BaLa2Se4 in I-42d by r2SCAN => atomic volume 28.8 Å³ per atom